Simulation summary

Crystal	Case	Method	Remark	Phonon frequency at 50% thermal conductivity accumulation [THz]	Phonon MFP Λ at κ_cum/κ_L = 50% [nm]
3C-SiC	Ti_Si center, neutral, 1e20 defects/cm³, 300 K, relaxation-time approximation	HSE06 (partly with r²SCAN force constants) + T-matrix and Boltzmann transport	the same calculation in r2SCAN missed its lab check; may not be converged in the phonon mesh; from a small supercell, whose images affect the defect strongly	3.3	1000